Compound	Case	Method	Remark	¹⁷O quadrupole coupling constant (C_Q) [MHz]
non-crystalline In-Ga oxide of metal composition In:Ga = 1:2	O atom (bonded to 3 In and 1 Ga; 3.84 Å from the defect) at an O vacancy (charge +2; the missing O was bonded to 1 In and 2 Ga; nearest metals Ga at 1.8 Å, In at 2.1 Å, Ga at 2.6 Å, Ga at 3.2 Å and In at 3.3 Å)	LAK on r2SCAN geometries	such values missed their lab check; a learned potential made the glass; includes a lasting rearrangement of the glass	2.66